r2SCAN + spin-orbit coupling gives La3 Ni4 Si4 (Immm, #71) (relaxed using the r2SCAN functional, a the shortest axis and c the longest) a G/A (ballistic) across (001) of 0.325 ×10¹⁵ S/m², a G/A (ballistic) across (100) of 0.544 ×10¹⁵ S/m², a G/A (ballistic) across (010) of 0.475 ×10¹⁵ S/m², a G/A (ballistic) across (110) of 0.505 ×10¹⁵ S/m², a G/A (ballistic) across (101) of 0.540 ×10¹⁵ S/m² and a G/A (ballistic) across (011) of 0.474 ×10¹⁵ S/m².